Computed values

neutral complex [Zr(C4H3O6)(OH)(H2O)3] in water, pentagonal bipyramidal, singlet, ligand bound by 1 alcohol O and 2 carboxyl O, protonated at alcohol O; ligand, in any protonation state: L-tartrate by B3LYP-D4/C-PCM with no outer waters → bond length from Zr to the ligand's alcohol O 2.046 Å, Zr–O(carboxy) bond length, shortest 2.181 Å, longest Zr–O(carboxyl) bond length 2.189 Å, Zr–O(hydroxo) bond length 1.947 Å, minimum Zr–O(H2O) bond distance 2.300 Å, length of the longest zirconium–water bond 2.336 Å